DFT results

According to r2SCAN+U, CoO₄V [#63] (element: Li) has an average Li insertion potential of 4.08 V and a theoretical specific capacity for lithium insertion of 148 mAh/g.

At the DFT (r2SCAN) level, nickel trifluoride [#148] shows a theoretical density of 4.52 g/cm³, a decomposition energy (negative if stable) of -109 meV per atom and a cohesive energy per atom of 3.77 eV atom⁻¹.

At the DFT (r2SCAN) level, F₄MnSn [#9] shows a ΔE_f of -2.6 eV atom⁻¹.

According to DFT-PBE, ZrCo5 [P6/mmm] has a theoretical density of 8.24 g/cm³, a decomposition energy (negative if stable) of 63 meV per atom, a cohesive energy per atom of 5.34 eV atom⁻¹ and a DOS(E_F) of 1.41 per eV per atom.